First-principles data

BaFe2O4 [P6_322] by DFT-HSE06 → calculated energy gap 4.59 eV
KLuTe2 [R-3m] by DFT-HSE06 → calculated energy gap 2.01 eV